1. bcc In, (110) surface, 13.5 Å film: GGA-PBE surface energy γ 0.32 J m⁻² [experiment: In (I4/mmm): mean surface energy = 0.63 J/m² (generally measured just below melting point)]
2. BeZnO2 [P3m1], (11-20) surface, 4.5 Å film: optB86b-vdW calculated energy band gap 2.59 eV
3. aluminum indium gallium arsenide AlIn2GaAs4 [P-42m]: HSE calculated maximum bandgap in the neighbourhood of the Fermi energy 1.186 eV, calculated energy of the lowest unoccupied state relative to the highest occupied state 1.186 eV
4. Al3GaN4 [Pm-3m]: GGA-PBEsol static ε_r 23.7